Simulation summary

[B3LYP-D4/C-PCM with no outer waters] aqueous [Te(HO2)2(OH)2(H2O)], distorted square pyramidal, singlet, ligand bound by 2 O, protonated at O ×2; ligand, in any protonation state: peroxide: min. Te–O bond length (ligand O) = 2.125 Å, longest Te–O ligand donor-atom distance = 2.131 Å, smallest Te–O bond length to a hydroxido ligand = 1.967 Å, longest Te–OH bond length = 1.974 Å, Te–O(water) bond distance = 2.787 Å